Simulation summary

Compound  System  Functional  Remark  Result
bare W(110) surface  P atom (bonded to 4 W of the surface) of reacted PCl3 (split into P (on W) and 3 × Cl (on W)), adsorption density 0.88 nm⁻²  RPBE ΔSCF on r2SCAN+rVV10 geometries  not checked against measurements; other products may be lower  core-level P 2p3/2 binding-energy shift (relative to P bonded to 3 Cl in gaseous PCl3, after adding the adsorbate-free surface's work function) -6.69 eV
gaseous phosphorus pentafluoride (PF5)  P atom (bonded to 5 F), free gas-phase molecule  all-electron r2SCAN ΔSCF on r2SCAN+rVV10 geometries  -  core-level P 2p3/2 binding-energy shift (relative to P bonded to 3 H in gaseous PH3) 6.91 eV